[PBE0-D3(BJ)//ωB97X-D3(BJ)] gas-phase dissociative ionization e⁻ + GeMeI3 → GeMeI2⁺ + I + 2 e⁻ (remark: not checked against measurements): thermochemical threshold energy at 0 K = 9.82 eV
[B2GP-PLYP-D3(BJ)//ωB97X-D3(BJ)] the gas-phase dissociative electron attachment e⁻ + ZrCl3(OPh) → ZrCl3 + OPh⁻ (remark: not checked against measurements): thermochemical threshold energy at 0 K = 2.13 eV